Compound, System, Theory, Remark, Shift on doping of the lowest level into which the conduction band edge splits (majority spin) [eV], Spectral weight of the lowest level into which the conduction band edge splits (majority spin) [%], Shift on doping of the second-lowest level into which the conduction band edge splits (majority spin) [eV], Spectral weight of the second-lowest level into which the conduction band edge splits (majority spin) [%]
Zn2SnO4 (P4122) doped with W on 6.25% of the Sn sites (7.7×10²⁰ cm⁻³), "periodic array of neutral dopants, at the undoped r2SCAN lattice, no spin-orbit coupling", DFT-r2SCAN, "not checked against measurements; dopant states pin the Fermi level, so the carrier count is an estimate", 0.011, 77, 0.083, 21